DFT results

1. Y$_2$ZrN$_2$S$_2$ (space group P2/m): r²SCAN+rVV10 mean atomic volume 18.1 Å³ per atom
2. Li$_2$Ag$_5$F$_{12}$ (space group P$\bar{1}$): r²SCAN mean atomic volume 13.1 Å³ per atom
3. Al$_4$GeC$_2$ (space group P6$_3$/mmc): r²SCAN mean atomic volume 14.3 Å³ per atom
4. MgCoAlGeO6 (space group R-3): r²SCAN mean atomic volume 9.0 Å³ per atom
5. LaRuF7 (space group P2/c): r²SCAN+rVV10 mean atomic volume 13.1 Å³ per atom
6. ReCoCu$_2$AuGe (space group C2/m): r²SCAN mean atomic volume 13.8 Å³ per atom
7. Mo$_2$Te$_3$ (space group C2/c): r²SCAN+rVV10 mean atomic volume 28.0 Å³ per atom
8. MnCr$_2$O$_6$ (space group P4$_2$/mnm): r²SCAN+U mean atomic volume 9.4 Å³ per atom